{"compound": "rhombohedral In2Ir2Mg3", "space_group": "R-3m", "method": "r²SCAN", "ρλ along the worst axis [×10⁻¹⁶ Ω m²]": 28.3}
{"compound": "stannite copper manganese tin sulfide", "space_group": "I-42m", "method": "r²SCAN", "E(VB) − E(VB−1) in the spin channel of the valence-band maximum [eV]": 0.01}
{"compound": "orthorhombic GeIr2Zr", "space_group": "Cmcm", "method": "r²SCAN", "g(EF) [per eV per atom]": 0.62}
{"compound": "orthorhombic Cu9In2La3", "space_group": "Immm", "method": "r²SCAN", "interband ε2 at 3 eV": 9.9, "interband ε2 at 5 eV": 6.1}